compound & symmetry & functional & result \\
\hline
InAl5As4P2 & P3m1 & PBEsol & heat of formation -0.4 eV/atom \\
palladium platinum silicide (PdPtSi₂) & #26 & HISS & calculated bandgap 0.0 eV \\